We ran HSE12s on Cd1 Cs2 H1 Sb1 (P21/m, monoclinic) and found that its calculated direct gap Eg,dir is 2.020 eV and its optical transition energy (median) is 3.859 eV.